## ordered CuGa2S3I0.5Br0.5 (space group P1, #1), at 6 GPa
r²SCAN results
computed smallest direct gap: 1.466 eV

## CuNi2Co3 (space group P3m1, #156)
PBEsol results
volume: 10.5 Å³ per atom

## Cu5MgS3Te3 (space group P3m1, #156)
r²SCAN results
density: 5.269 g/cm³
mean distance to the nearest neighbour: 2.339 Å
lattice constant a: 3.793 Å
lattice constant c: 20.77 Å
mean distance from the Cu site to its 4 nearest neighbours: 2.401 Å

## Y3LuS4Te2 (space group P1), C2 order
r²SCAN results
volume: 29.8 Å³ per atom

## ordered MgYRh2Sn0.5Si1.5 (space group P1, #1)
r²SCAN results
volume: 17.6 Å³ per atom

## BiAlO3 (space group P-3m1, #164)
PBEsol results
volume: 12.4 Å³ per atom

## IrRh6In (space group P4/mmm), +3% uniaxial strain along [001], other dimensions held
PBEsol results
density of states within about 0.2 eV of the Fermi level: 0.934 states/eV per atom
energy relative to the unstrained cell: 13.67 meV/atom
uniaxial stress, positive in tension: 10.17 GPa

## ordered InSb2O4Br0.5Cl0.5 (space group I4/mmm, #139)
LDA results
remark: doubtful: it includes the strain energy of another functional's geometry
formation energy: -1.63 eV per atom

## Ca2AgBiS4 (space group P2/m)
PET-MAD-S 1.6 (machine-learned potential) results
shear modulus (Hill average): 27.69 GPa
Young's modulus (Hill average): 72.32 GPa
Poisson's ratio (Hill average): 0.306
longitudinal speed of sound in a polycrystal: 4.574 km/s
transverse speed of sound in a polycrystal: 2.418 km/s
elastic Debye temperature: 282.9 K

## Cs2TeO2F4 (space group I4/mmm, #139), at 1 GPa
HSE06 results
lattice constant c: 9.926 Å
density: 4.369 g/cm³

## TlSrO6Br (space group P312, #149)
MACE-MPA-0 (machine-learned potential) results
lowest optical phonon at the zone centre (negative if imaginary): 58.11 cm⁻¹

## AlIrNbLi (space group P4222, #93)
optPBE-vdW results
computed band gap: 0.00 eV